Simulation summary

According to rev-vdW-DF2, In in place of one Mo atom in the top plane of the Mo(111) surface has a h_In above the clean-surface top atomic plane of 0.50 angstrom, a deviation of the indium atom from the regular lattice position of 0.50 angstrom, an In–Mo nearest-neighbour distance of 2.91 angstrom, a Bader charge on In of -0.02 e and a max. host atom displacement of 0.08 angstrom.